Simulation summary

r2SCAN meta-GGA gives Ca and Zr co-doped wurtzite AlN (16.7% and 16.7% of cation sites, respectively) ((0001) film, -3% biaxial strain, one Al$_{32}$Ca$_8$Zr$_8$N$_{48}$ SQS) (remark: the same calculation in r2SCAN+rVV10 missed its lab check) a thickness coupling coefficient kt² of 3.3 %.
GGA-PBEsol predicts that cubic zinc-blende GaN with 16.7% of the cations substituted by Zn and 16.7% by Zr (fully relaxed, single Ga$_{32}$Zn$_8$Zr$_8$N$_{48}$ SQS) (remark: not checked against measurements; sensitive to the k-mesh or electronic state) has a total energy difference with respect to the wurtzite phase of 11.5 meV per formula unit.
CCSD(T)//ωB97X-D3(BJ) predicts that the gas-phase dissociative ionization e⁻ + dmamp → (CH3)2NCH2C(O)CH3 + CH3⁺ + 2 e⁻ (parent molecule: 1-dimethylamino-2-methyl-2-propoxyl radical) (remark: not checked against measurements) has a thermochemical threshold at 0 K of 9.91 eV.
HISS predicts that hafnium-site titanium (TiHf) in polar orthorhombic HfO$_2$ (Pca2$_1$) (μ$_{tot}$(q = +2) = 2 μB, μ$_{tot}$(q = +1) = 1 μB) (remark: the same atoms are lower as another defect; such values missed their lab check) has a reorganization energy in charge state +2, from the optimized geometry of charge state +1 of 1.44 eV, a Huang-Rhys parameter for charge state +2, from the relaxed geometry of charge state +1 of 45, an effective mode energy in charge state +2, one-dimensional +2/+1 configuration coordinate of 28 meV, a reorganization energy in charge state +1, from the optimized geometry of charge state +2 of 1.47 eV, a Huang-Rhys parameter for charge state +1, from the relaxed geometry of charge state +2 of 45 and an effective mode energy in charge state +1, one-dimensional +2/+1 configuration coordinate of 29 meV.
DD-r²SCAN gives a magnesium–vacancy defect pair (MgSi–VN) in β-Si$_3$N$_4$ (global-minimum configuration found for each charge state) (remark: not checked against measurements) a relaxation volume in charge state -1 with the Fermi level at the valence band maximum of 3.2 Å^3, a relaxation volume at charge -1, Fermi level at the bottom of the conduction band of 0.9 Å^3, a strain derivative of the defect formation energy, dE_f/dε, for biaxial tension in the (001) plane, q = -1, E$_F$ at the VBM of 0 meV/%, a strain sensitivity of the defect formation energy under [100] uniaxial tensile stress, signed minimum over orientations (q = -1, Fermi level at VBM) of -64 meV/% and an upper limit over orientations of the formation energy vs. tensile strain slope, uniaxial stress along [100], charge -1, Fermi energy at the valence band edge of 38 meV/%.
ωB97X-D3(BJ) gives gaseous GeMe3(NHMe)⁺ (doublet, cation of: trimethyl(methylamino)germane) a Hirshfeld charge on Ge of 0.51 e, a net charge on each methyl ligand from Hirshfeld population analysis of 0.01 e, a Hirshfeld charge on the methylamido ligand of 0.46 e, a Hirshfeld ρ$_s$(Ge) of 0.03, a Hirshfeld spin density on each methyl ligand of 0.02 and a Hirshfeld spin population on the methylamido ligand of 0.93.
DFT-LDA predicts that polar orthorhombic (Pca21) ZrO2 with Al on 6.25% of the cation sites, Y on 6.25% of the cation sites and compensating vacancies on 3.12% of the O sites (stress-free, one quasi-random Zr28Al2Y2O62 cell) (remark: not checked against measurements; a more distorted form of the stress-free polar phase is lower) has an a-axis lattice constant of 5.213 Å, a b of 5.027 Å and a c lattice parameter of 5.037 Å.
dielectric-dependent range-separated hybrid r²SCAN predicts that substitutional defect Pt_Te in an unsupported 2H-MoTe$_2$ sheet one monolayer thick has a stable defect charge q (E$_F$ = midgap) of 0.00 e, an upper limit of the stable charge-state range of 1 e and a lowest stable charge state of -1 e.